Simulation summary

ωB97M-V//r2SCAN+rVV10 run on otherwise H-covered 3C-SiC(001)-2×1, reaction SiH3* → SiH3(g) (desorption of a radical) at a surface Si atom, a neighbouring Si bears H, 1.52 nm² cell (remark: not checked against measurements) finished: ΔE_des = 3.33 eV
rev-vdW-DF2//r2SCAN+rVV10 run on otherwise unpassivated GaP(110) surface, reaction H* → H(g) (desorption of a radical) at a surface Ga atom, with a bare neighbouring P atom, 1.25 nm² surface cell (remark: not checked against measurements) finished: ΔE_des = 1.60 eV